Calculated properties

Task: estimate the BEEF-vdW on rev-vdW-DF2 geometries result for an ordered monolayer of the amine C8H19N (R-NH2 → RNH2*, R = octyl) on clean copper (110) surface (coverage 5.58 molecules nm⁻², 1 per surface cell) (remark: not checked against measurements; a thicker slab binds a little more weakly).
Answer: monolayer formation energy per molecule from the uncoated substrate and the vapor (negative values favorable) -0.90 eV

Task: estimate the optB88-vdW on rev-vdW-DF2 geometries result for an ordered monolayer of the thiol C6H6S (R-SH → RS* + ½ H2, R = phenyl) on bare Re(0001) (3.81 molecules per nm², 2 per cell) (remark: not checked against measurements; a ring has leant over, and binds through its carbons).
Answer: monolayer formation energy per molecule from the uncoated substrate and the vapor (negative values favorable) -2.37 eV

Task: estimate the optB88-vdW on rev-vdW-DF2 geometries result for an ordered monolayer of the carboxylic acid C13H26O2 (R-COOH → RCOO* + ½ H2, R = dodecyl) on bare β-Mo2N(001) (5.54 molecules per nm², 1 per cell) (remark: not checked against measurements; r2SCAN+rVV10's magnetism here may be an artefact; the uncoated surface has a lower, rebuilt form).
Answer: monolayer formation energy per molecule from the uncoated substrate and the vapor (negative values favorable) -3.87 eV

Task: estimate the rev-vdW-DF2 result for an ordered monolayer of the sulfonic acid C8H18O3S (R-SO3H → RSO3* + ½ H2, R = octyl) on clean nickel (111) surface (coverage 3.85 molecules nm⁻², 1 per surface cell) (remark: not checked against measurements).
Answer: monolayer formation energy per molecule from the uncoated substrate and the vapor (negative values favorable) -1.59 eV, monolayer formation energy per unit area from the uncoated surface and the gas (negative if favourable) -6.1 eV/nm² and work function of the surface without the monolayer 5.37 eV